Simulation summary

According to GGA-PBEsol, SrRhGe2Si in I4mm has an ab-plane ρ × λ of 19.80 10⁻¹⁶ Ω m², a c-axis resistivity scaling figure of merit (ρ_0λ) of 13.19 10⁻¹⁶ Ω m², a Poisson's ratio (Hill) of 0.293, a longitudinal sound velocity v_l (polycrystalline) of 4.962 km s⁻¹, a transverse acoustic velocity v_T in polycrystalline form of 2.685 km s⁻¹ and a Θ_D (elastic) of 334.1 K.
According to r²SCAN, Ru₂GeAl in P4/mmm (at the lattice parameters of Ru₂GeSn) has an ab-plane ρ × λ of 9.036 10⁻¹⁶ Ω m² and a c-axis resistivity scaling figure of merit (ρ_0λ) of 10.51 10⁻¹⁶ Ω m².
At the GGA-PBEsol level, Ta2NbC2Si in I4mm shows an ab-plane ρ × λ of 19.73 10⁻¹⁶ Ω m², a c-axis resistivity scaling figure of merit (ρ_0λ) of 490.6 10⁻¹⁶ Ω m², a Poisson's ratio (Hill) of 0.284, a longitudinal sound velocity v_l (polycrystalline) of 5.870 km s⁻¹, a transverse acoustic velocity v_T in polycrystalline form of 3.224 km s⁻¹ and a Θ_D (elastic) of 445.8 K.
At the r2SCAN-L level, B2 RuAl in Pm-3m (-4.5% uniaxial strain along [111]) shows an ab-plane ρ × λ of 5.604 10⁻¹⁶ Ω m², a c-axis resistivity scaling figure of merit (ρ_0λ) of 5.596 10⁻¹⁶ Ω m², an E(ε) − E(0) of 32.41 meV/atom and a longitudinal stress in uniaxial tension (+) or compression (−) of -18.18 GPa.
According to r²SCAN, Pd₂LaBa in P4/mmm has an ab-plane ρ × λ of 14.54 10⁻¹⁶ Ω m² and a c-axis resistivity scaling figure of merit (ρ_0λ) of 24.32 10⁻¹⁶ Ω m².
At the GGA-PBEsol level, W₃Hf in P4/mmm (at the lattice parameters of HfNb₃) shows an ab-plane ρ × λ of 6.734 10⁻¹⁶ Ω m² and a c-axis resistivity scaling figure of merit (ρ_0λ) of 7.564 10⁻¹⁶ Ω m².
According to GGA-PBEsol, ZrTa2Hf3 in P4/mmm has an ab-plane ρ × λ of 4.779 10⁻¹⁶ Ω m², a c-axis resistivity scaling figure of merit (ρ_0λ) of 11.86 10⁻¹⁶ Ω m² and a Poisson's ratio (Hill) of 0.429.
According to GGA-PBEsol, AlZr₂Y in P4/mmm has an ab-plane ρ × λ of 35.34 10⁻¹⁶ Ω m², a c-axis resistivity scaling figure of merit (ρ_0λ) of 20.79 10⁻¹⁶ Ω m², a Poisson's ratio (Hill) of 0.258, a longitudinal sound velocity v_l (polycrystalline) of 5.128 km s⁻¹, a transverse acoustic velocity v_T in polycrystalline form of 2.929 km s⁻¹ and a Θ_D (elastic) of 346.8 K.
At the r2SCAN+D3(BJ) level, Ag₂ScY in P4/mmm shows an ab-plane ρ × λ of 11.30 10⁻¹⁶ Ω m² and a c-axis resistivity scaling figure of merit (ρ_0λ) of 14.16 10⁻¹⁶ Ω m².
At the SOGGA level, RuPt in P4/nmm shows an ab-plane ρ × λ of 4.439 10⁻¹⁶ Ω m² and a c-axis resistivity scaling figure of merit (ρ_0λ) of 9.396 10⁻¹⁶ Ω m².
At the GGA-PBEsol level, ZnNiY₂ in P4/mmm shows an ab-plane ρ × λ of 12.38 10⁻¹⁶ Ω m², a c-axis resistivity scaling figure of merit (ρ_0λ) of 16.58 10⁻¹⁶ Ω m², a Poisson's ratio (Hill) of 0.302, a longitudinal sound velocity v_l (polycrystalline) of 4.517 km s⁻¹, a transverse acoustic velocity v_T in polycrystalline form of 2.406 km s⁻¹ and a Θ_D (elastic) of 294.2 K.
According to GGA-PBEsol, Ni₂NbSi₂ in I4/mmm has an ab-plane ρ × λ of 16.18 10⁻¹⁶ Ω m², a c-axis resistivity scaling figure of merit (ρ_0λ) of 11.04 10⁻¹⁶ Ω m², a Poisson's ratio (Hill) of 0.317, a longitudinal sound velocity v_l (polycrystalline) of 6.824 km s⁻¹, a transverse acoustic velocity v_T in polycrystalline form of 3.532 km s⁻¹ and a Θ_D (elastic) of 505.0 K.
At the r²SCAN level, AlPdNb in I4mm (at the lattice parameters of NbPdGa) shows an ab-plane ρ × λ of 13.48 10⁻¹⁶ Ω m² and a c-axis resistivity scaling figure of merit (ρ_0λ) of 27.13 10⁻¹⁶ Ω m².
According to GGA-PBEsol, Al₄CuRh in P3m1 has an ab-plane ρ × λ of 9.957 10⁻¹⁶ Ω m², a c-axis resistivity scaling figure of merit (ρ_0λ) of 9.590 10⁻¹⁶ Ω m², a Poisson's ratio (Hill) of 0.277, a longitudinal sound velocity v_l (polycrystalline) of 6.047 km s⁻¹, a transverse acoustic velocity v_T in polycrystalline form of 3.358 km s⁻¹ and a Θ_D (elastic) of 454.6 K.
At the GGA-PBEsol level, MgAuCa₂ in P4/mmm (at the lattice parameters of Ca₂AuAg) shows an ab-plane ρ × λ of 11.77 10⁻¹⁶ Ω m² and a c-axis resistivity scaling figure of merit (ρ_0λ) of 10.17 10⁻¹⁶ Ω m².
At the r²SCAN level, MoP in P-6m2 (+0.5% biaxial strain in the (0001) plane) shows an ab-plane ρ × λ of 13.00 10⁻¹⁶ Ω m², a c-axis resistivity scaling figure of merit (ρ_0λ) of 9.292 10⁻¹⁶ Ω m², an E(ε) − E(0) of 0.925 meV/atom and an average in-plane stress (σ_xx + σ_yy)/2 (tensile > 0) of 1.972 GPa.
According to GGA-PBEsol, Ru₂Sc₃Si in P4/mmm has an ab-plane ρ × λ of 10.59 10⁻¹⁶ Ω m², a c-axis resistivity scaling figure of merit (ρ_0λ) of 28.08 10⁻¹⁶ Ω m², a Poisson's ratio (Hill) of 0.293, a longitudinal sound velocity v_l (polycrystalline) of 6.037 km s⁻¹, a transverse acoustic velocity v_T in polycrystalline form of 3.268 km s⁻¹ and a Θ_D (elastic) of 428.8 K.
At the GGA-PBEsol level, CoHf₂ in I4/mcm shows an ab-plane ρ × λ of 13.07 10⁻¹⁶ Ω m², a c-axis resistivity scaling figure of merit (ρ_0λ) of 13.53 10⁻¹⁶ Ω m² and a Poisson's ratio (Hill) of 0.393.
At the r²SCAN level, ZnTi₂N in R-3m shows an ab-plane ρ × λ of 11.39 10⁻¹⁶ Ω m² and a c-axis resistivity scaling figure of merit (ρ_0λ) of 15.39 10⁻¹⁶ Ω m².
At the GGA-PBEsol level, BaCu3B2 in P6/mmm shows an ab-plane ρ × λ of 14.28 10⁻¹⁶ Ω m², a c-axis resistivity scaling figure of merit (ρ_0λ) of 11.49 10⁻¹⁶ Ω m², a Poisson's ratio (Hill) of 0.268, a longitudinal sound velocity v_l (polycrystalline) of 5.522 km s⁻¹, a transverse acoustic velocity v_T in polycrystalline form of 3.107 km s⁻¹ and a Θ_D (elastic) of 437.3 K.
According to GGA-PBEsol, CuZnV₂ in P4mm has an ab-plane ρ × λ of 5.826 10⁻¹⁶ Ω m² and a c-axis resistivity scaling figure of merit (ρ_0λ) of 18.77 10⁻¹⁶ Ω m².
At the r²SCAN level, Ag₂Hf in P6/mmm (at the lattice parameters of HfCu₂) shows an ab-plane ρ × λ of 13.32 10⁻¹⁶ Ω m² and a c-axis resistivity scaling figure of merit (ρ_0λ) of 7.997 10⁻¹⁶ Ω m².
At the GGA-PBEsol level, Al₂HfSi in I4/mmm shows an ab-plane ρ × λ of 13.03 10⁻¹⁶ Ω m² and a c-axis resistivity scaling figure of merit (ρ_0λ) of 10.37 10⁻¹⁶ Ω m².
At the r²SCAN level, Pd₂YAl in P4/mmm (at the lattice parameters of MgYPd₂) shows an ab-plane ρ × λ of 10.43 10⁻¹⁶ Ω m² and a c-axis resistivity scaling figure of merit (ρ_0λ) of 10.18 10⁻¹⁶ Ω m².